compound	space group	case	theory	remark	conduction-band effective mass [mₑ]
Mg3AsP	Cmme	1 + 1 superlattice	DFT (PBE)	-	0.29
InGaAl2O6	Pm	2 + 2 superlattice	DFT (PBEsol)	-	0.30
M'-YTaO₄	-	-	DFT (PBEsol)	doubtful	1.68
Ge₂SnSiO₈	P1, No. 1	1:1 superlattice	r2SCAN meta-GGA	-	0.52
ScInGaAlO₆	R3, No. 146	2:2 superlattice	WC	-	0.34
NbN	I4₁md, No. 109	-	SCAN	-	0.50
LaTeF	P6₃mc, No. 186	-	r2SCAN meta-GGA	doubtful	1.46
YLuO₃	P3m1, No. 156	1:1 superlattice	DFT (PBE)	-	0.46